Computed values

monoclinic TaOBr₂Cl (C2/m, #12) was studied in r2SCAN+rVV10, where its electric field gradient (EFG) Vzz at tantalum nuclei equals -67.7 ×10²¹ V/m², its Ta-site field-gradient asymmetry parameter equals 0.19, its Ta NQCC (absolute value) equals 5192 MHz, its frequency of the uppermost Ta NQR line equals 1109 MHz, its electric field gradient (EFG) Vzz at oxygen nuclei equals -0.50 ×10²¹ V/m² and its O-site field-gradient asymmetry parameter equals 0.35.